First-principles data

Compound  Space group  Case  Functional  Remark  Result
amorphous indium gallium zinc oxide with an atomic ratio of In:Ga:Zn = 10:1:1  -  In atom (bonded to 5 O; 3.43 Å from the defect) at an O vacancy holding two H (charge 0; as two H on metals; the missing O was bonded to 2 Ga and 1 Zn; nearest metals Ga at 1.6 Å, Ga at 2.1 Å, Zn at 2.1 Å, Ga at 3.2 Å and In at 3.5 Å)  r²SCAN  not checked against measurements; a learned potential made the glass; includes a lasting rearrangement of the glass; with the core hole its sign may differ  initial-state In 1s binding-energy shift (relative to its element's mean in the defect-free film) 0.03 eV; initial-state In 1s binding-energy shift (relative to the same atom without the defect) 0.20 eV
wurtzite GaN  No. 186  defect pair of a Mn substitutional on Ga and a Cd substitutional on Ga (Mn_Ga–Cd_Ga), charge 0, spin 3/2, about Cs symmetry, nucleus: Mn with 4 N at 1.79 to 1.94 Å, part of the defect and with the most spin  r2SCAN on HSE06 geometries  transition-metal guests' couplings missed their lab check; the orbital term is left out, and may be large  isotropic ⁵⁵Mn hyperfine coupling a -65.4 MHz; axial ⁵⁵Mn hyperfine coupling b (A∥ = a + 2b) -39.7 MHz
amorphous ternary oxide containing indium and gallium in a mole ratio of 1 to 5  -  Ga atom (bonded to 4 O at 1.80 to 1.89 Å), defect-free, quenched sample 8  LAK on r2SCAN geometries  such values missed their lab check; a learned potential made the glass  quadrupole coupling C_Q of ⁷¹Ga -19.3 MHz
Al–P bond scission in AlCl₂(H₂O)-PH₂, a molecular model of AlP, via acidic hydrolysis with H₃O⁺ in water  -  3 further explicit waters, etchant at 1 mol/L, hydrolysis  PBE0-D3(BJ)/SMD//B3LYP-D4  this method missed its lab check; the vibrations don't confirm a saddle; includes the metal's uptake of water; the metal may hold too few waters  Gibbs energy of the second transition state relative to the separated reactants (Al-P breaks, 25 °C) -50.7 kJ/mol
CH₃CH₂O* on dmpd-precovered Ru(0001) (1.3 dmpd/nm²)  -  1.59 nm² cell, dmpd: 2,4-dimethylpentadienyl  r2SCAN+rVV10//rev-vdW-DF2  the same calculation in rev-vdW-DF2 missed its lab check on clean surfaces; the clean surface's cell may differ in width  change in adsorption energy from the clean surface (positive if weaker) 0.19 eV
hydroxylated monoclinic HfO2(-111), with 2.3 terminal OH, 2.3 bridging OH and 2.3 H2O per nm²  -  surface O atom (bonded to H and Hf, and to Zr of the adsorbate; 0.1 Å below the adsorbate-free surface's top heavy atom; one of 2 alike) beside the adsorbed product of the step O-H* + ZrCp(NMe2)3 → O-Zr(C5H5)(NMe2)2* + HNMe2, coverage 0.76 per nm²  r2SCAN ΔSCF on r2SCAN+rVV10 geometries  its lab check passed, but had no case like this; the product may have lower forms  core-level O 1s binding energy (from the vacuum level of the adsorbate-free surface, calibrated to one measured line) 535.78 eV; core-level O 1s binding-energy shift (relative to the substrate's own line) 1.05 eV; initial-state part of the O 1s shift (relative to the substrate's own line) 0.24 eV; final-state (screening) part of the O 1s shift (relative to the substrate's own line) 0.81 eV
GeS₂ (amorphous)  -  reaction S-S + HBr → S-Br + H-S of one molecule with one S-S bond, at one 2.06 Å bond picked as typical, with the attacked S bonded to 2 S, and the leaving S to 1 S and 1 Ge at an angle of 96° to the bond, at the transition state  r2SCAN+rVV10  a learned potential made the glass  Bader charge of the attacked S 0.10 e; Bader charge of the leaving S -0.18 e; Bader charge of the molecule's Br -0.37 e; Bader charge of the transferred H 0.05 e
InGaZnO₄  No. 10  defect pair of a Zn-on-Ga antisite defect and a Si substitutional on Ga (Zn_Ga–Si_Ga), with its cations ordered, net spin 1 μB at charge +1 and 0 μB at charge 0  r²SCAN  one charge would lose its carrier to a band; from an extrapolated curve; such values missed their lab check  relaxation energy (charge +1, from the geometry of charge 0) 0.37 eV; Huang Rhys factor (charge +1, from the geometry of charge 0) 7.1
amorphous In-Ga-Zn oxide (In:Ga:Zn = 1:3:6)  -  H atom (neighbours Zn at 1.62 Å (which has 3 O), In at 1.94 Å (5 O); nearest O at 2.62 and 2.68 Å) at an O vacancy holding one H (charge -1; as H on metal; the missing O was bonded to 3 In and 1 Zn; nearest metals In at 2.1 Å, Zn at 2.3 Å, In at 2.4 Å, In at 2.4 Å and In at 3.1 Å)  LAK on r2SCAN geometries  such values missed their lab check, which had only other elements; a learned potential made the glass; it may ionize in a larger cell; metals trap two of the electrons, and in HSE06 such forms are almost never as stable as charge +1  quadrupole coupling C_Q of ²H 0.063 MHz; field-gradient asymmetry η 0.32
rutile TiO₂  No. 136  Co substitutional on Ti (Co_Ti), charge 0, spin 1/2, about C1 symmetry, nucleus: O with 1 Co at 1.85 Å and 2 Ti at 1.96 to 2.06 Å, 1.85 Å from the atom with the most spin  HSE  a lower, rearranged state exists  isotropic ¹⁷O hyperfine coupling a -0.96 MHz; axial ¹⁷O hyperfine coupling b (A∥ = a + 2b) -14.8 MHz; quadrupole coupling eQVzz/h of ¹⁷O -6.12 MHz; field-gradient asymmetry η 0.15; net spin on the atom (in its Voronoi cell) 0.029 electrons; net p spin on the atom (in its PAW sphere) 0.022 electrons
wurtzite ZnO  -  Br substitutional on O (Br_O), charge +1, no free-carrier scattering, averaged over directions  r2SCAN + T-matrix and Boltzmann transport  this method missed its lab check on dopants that give free carriers; the defect's scattering is probably a little low  lattice thermal conductivity at 300 K (1e17 defects/cm³) 48.0 W/(m K); lattice thermal conductivity at 300 K (1e18 defects/cm³) 47.6 W/(m K); lattice thermal conductivity at 300 K (1e19 defects/cm³) 43.8 W/(m K); lattice thermal conductivity at 300 K (1e20 defects/cm³) 30.1 W/(m K); lattice thermal conductivity at 300 K (1e21 defects/cm³) 13.2 W/(m K)
interstitial H in amorphous Sn-Zn-O with an Sn/Zn atomic ratio of 2/1  -  charge -1, with H bonded to Sn at 1.72 Å, and 2.48 Å from the nearest O  r²SCAN  a learned potential made the glass; this method's wavenumbers just missed their lab check  highest harmonic wavenumber of H 1891 cm-1; Bader charge of H -0.33 e
a single Re adatom on bare NiSi(010), in the setting Pnma, whose b is the shortest axis  -  -  r2SCAN+rVV10  this method missed its lab check on barriers; probably depends on the cell's size; the thin slab distorts; the surface is metastable, as it has a lower form  hopping diffusion barrier in the easiest direction 2.479 eV
interstitial Fe in a-SiN:H with 20 at.% H  -  charge +1, Fermi level at mid-gap, mean over cells' lowest sites  r2SCAN+rVV10 on r2SCAN geometries  not checked against measurements; the glass is a bond-switching model; the glass settled further in some cells  solution energy (against bulk Fe) 2.19 eV; solution energy (against a free Fe atom) -2.69 eV
the reaction HCOOH* → COOH* + H* on Mo(321) precovered with 5.4 I per nm²  -  1.11 nm² cell  rev-vdW-DF2  this method missed its lab check on clean surfaces' barriers; the layer rearranges into a higher form than its reference, and a lower one may exist; any barrier to entering the layer is left out; no saddle, as the path falls straight to the products  energy of the proposed path's top relative to the gas-phase reactant -0.29 eV
the reaction SiHBr2* → SiHBr* + Br* on Si-terminated HfSi(210) (axes b < c < a)  -  -  rev-vdW-DF2  not checked against measurements  reaction energy (each species adsorbed separately) -0.29 eV
ZrSiO4  I41/amd  N on O's site next to P on Si's site, charge 0  r²SCAN  -  Bader charge of O (one atom 4.8 Å from the defect's centre) -1.49 e
amorphous In2O3  -  O atom (bonded to 3 In; to 4 In without the defect; 3.14 Å from the defect) at an O vacancy holding two H (charge 0; as two H on metals; the missing O was bonded to 3 In; nearest metals In at 2.2 Å, In at 2.3 Å, In at 2.4 Å, In at 3.2 Å and In at 3.2 Å)  r²SCAN  not checked against measurements; a learned potential made the glass; with the core hole its sign may differ  initial-state O 1s binding-energy shift (relative to its element's mean in the defect-free film) 0.17 eV; initial-state O 1s binding-energy shift (relative to the same atom without the defect) -0.01 eV
4H-SiC  -  defect pair of a vanadium substitutional on Si and a P substitutional on C, in its lowest form at each charge  HSE  not checked against measurements  relaxation volume (charge +1, Fermi level at the valence band top) 13.1 Å³; relaxation volume (charge +1, Fermi level at the conduction band bottom) 13.5 Å³; slope of the formation energy with tensile biaxial strain in the (001) plane (charge +1, Fermi level at the valence band top) -499 meV/%; slope of the formation energy with tensile strain under uniaxial stress along [100] (charge +1, Fermi level at the valence band top, minimum over orientations) -198 meV/%; slope of the formation energy with tensile strain under uniaxial stress along [100] (charge +1, Fermi level at the valence band top, maximum over orientations) -196 meV/%
an As vacancy near the interface of Al2O3 on Ga-terminated GaAs(001)  -  1.7 Å into the GaAs from interface 1, the upper cation-terminated (001) face of GaAs against Al2O3  r²SCAN  one site in one model; the defect moves or rebonds away from this site; includes a wider rearrangement of the stack; a lower state of another sort isn't counted; the same calculation in HSE06 missed its lab check  transition level above valence band of GaAs (+1/-1) 0.65 eV
β-Ga₂O₃  -  defect pair of a Sn substitutional on Ga and a Be substitutional on Ga (Sn_Ga–Be_Ga), charge +1, spin 1/2, on the Ga site with 4 O at a mean 1.84 Å and the Ga site with 6 O at a mean 2.00 Å, about Cs symmetry, nucleus: Ga with 4 O at 1.83 to 1.88 Å, 3.36 Å from the atom with the most spin, mean of 2 alike  DD-PBE0 on HSE06 geometries  the isotropic part lacks core polarization  isotropic ⁶⁹Ga hyperfine coupling a -2.95 MHz; axial ⁶⁹Ga hyperfine coupling b (A∥ = a + 2b) 0.43 MHz
alpha-Al2O3  R-3c  N on O's site, net spin 1 μB at charge 0 and 0 μB at charge -1  HSE  -  mass-weighted displacement ΔQ between the charge states (0/-1) 1.45 amu^½ Å; largest displacement of an atom between the charge states (0/-1) 0.12 Å
an extra C atom in amorphous W64B20N16  -  in one cell, at the highest saddle of the easiest endless path, with nearby atoms B 1.57, B 1.66, W 2.07, W 2.09, W 2.18 Å away  r²SCAN  a learned potential made the glass  Bader charge of C -1.94 e; rough partial volume of C 7.3 Å³; largest displacement of a host atom (one of W) 0.67 Å
regular Si-O bond near the interface of SiO₂ on the polar faces of 4H-SiC (model 3)  -  0.2 Å into the amorphous SiO2 from interface 1, the Si face, (0001), of 4H-SiC against SiO2, total charge 0, reaction: Si-O + H2 → Si-H + H-O  r2SCAN + transition-state theory with a kT/h prefactor  one path at one site in one model; not checked against measurements  log10 of the zero-point-corrected forward rate per second (at 125 °C) -13.7; log10 of the zero-point-corrected forward rate per second (at 400 °C) -2.6; log10 of the zero-point-corrected reverse rate per second (at 125 °C) -8.8; log10 of the zero-point-corrected reverse rate per second (at 400 °C) 0.3
gaseous SeMe(tBu)  -  name: (tert-butyl)(methyl)selenium  binary-encounter-Bethe (BEB) theory on G0W0 levels//ωB97X-D3(BJ)  not checked against measurements  total electron-impact ionization cross section at 70 eV 19.9 Å²; total electron-impact ionization cross section at 100 eV 18.9 Å²; total electron-impact ionization cross section at 200 eV 14.5 Å²; total electron-impact ionization cross section at 500 eV 8.31 Å²; total electron-impact ionization cross section at 1000 eV 4.98 Å²
H₂F₃⁻-induced splitting of Si(OSiH₃)(OH)₂-OH (SiO₂ model cluster) at its Si–O bond under aqueous conditions  -  3 further explicit waters, etchant at 1 mol/L, an alternative to the lowest path found, associative path  ωB97M-V/SMD//B3LYP-D4  this method missed its lab check  Gibbs energy barrier at 25 °C (largest rise from the reactants or any minimum reached first) 45.6 kJ/mol
Re  No. 194  free-standing 0.63 nm thick (10-11) film, 6 atomic layers, both faces Re-terminated and cut 0.35 Å above the next layer, 300 K, current along [11-2-3]  RPBE on rescaled r2SCAN geometries  not checked against measurements  ballistic conductance per width (Fermi level shifted by -0.2 eV) 7.81 G₀/nm; ballistic conductance per width (Fermi level shifted by -0.1 eV) 7.27 G₀/nm; ballistic conductance per width (Fermi level shifted by +0.1 eV) 7.08 G₀/nm; ballistic conductance per width (Fermi level shifted by +0.2 eV) 8.88 G₀/nm
the reaction Zr(CH3O)(MeCp)2(CH3)(g) + 3 Al(CH3)3(g) → ZrAl3(s) + 7/3 cyclo[C(CH2)CHCHCHCH](g) + CO(g) + 1/2 H2(g) + 8 CH4(g)  -  -  r2SCAN+rVV10//rev-vdW-DF2  this method missed its lab check, putting depositions too far uphill  electronic reaction energy 2.32 eV; reaction free energy with each gas at 1 bar (200 °C) -1.99 eV; reaction free energy with each gas at 1 bar (300 °C) -2.81 eV; reaction free energy with each gas at 1 bar (400 °C) -3.62 eV
isolated Ga adatom on Pt(100)  -  -  transition-state theory on PBEsol with r2SCAN+rVV10's prefactor  the same calculation in r2SCAN+rVV10 missed its lab check on barriers  rate per path of hopping in the easiest direction (25 °C) 6.3e-05 s⁻¹; rate per path of hopping in the easiest direction (100 °C) 0.16 s⁻¹; rate per path of hopping in the easiest direction (250 °C) 1300 s⁻¹; rate per path of hopping in the easiest direction (400 °C) 180000 s⁻¹
CH₃CH₂NCH₂(ads) on Ni₂Al₃(101̄1) with Al termination  -  -  RPBE//rev-vdW-DF2  the same calculation in rev-vdW-DF2 missed its lab check  adsorption energy (negative if bound) -1.70 eV; formation energy (against CH4(g), NH3(g) and H2(g)) 2.33 eV
clean Ag(111) surface  -  band of the symmetric Si-C stretch of CH3 bonded to Si (one mode per cell) at the reacting site after the step SiMe3(NMe2) → SiMe3* + NMe2*, 1.2 nm² cell  r2SCAN+rVV10  such values missed their lab check in r2SCAN+rVV10; the product may have lower forms  harmonic wavenumber 606 cm-1; harmonic wavenumber with D in place of H 550 cm-1
deposition of TiSi₂(s) from TiCl₄(g) and 6 SiH₂I₂(g), releasing 4 SiClI₃(g) and 6 H₂(g)  -  -  CCSD(T) with measured sublimation enthalpies and rev-vdW-DF2's formation energy of the solid  -  reaction enthalpy at 298 K -0.92 eV